DFT results

amorphous InGaZnO4 with a low mass density of 5.24 g cm⁻³, In atom (neighbours O at 2.05, 2.07, 2.08, 2.10 and 2.30 Å; nearest metal In at 3.39 Å; 5.14 Å from the defect) at an O vacancy (charge +1; the missing O was bonded to 2 In and 1 Ga; nearest metals In at 1.9 Å, In at 2.0 Å, Ga at 2.1 Å, Ga at 2.9 Å and In at 3.5 Å) by HSE06 on r2SCAN geometries (remark: not checked against measurements; a learned potential made the glass; this method's Ga and In couplings were 30 to 70% too small in two measured radicals; the isotropic part lacks core polarization; this form is never the stable one in HSE06) -> a_iso(¹¹⁵In) 68.0 MHz, weakest principal hyperfine coupling to the indium-115 nucleus 64.2 MHz, intermediate-magnitude principal value of the ¹¹⁵In hyperfine tensor 64.5 MHz, ¹¹⁵In HFCC (largest-magnitude principal component) 75.2 MHz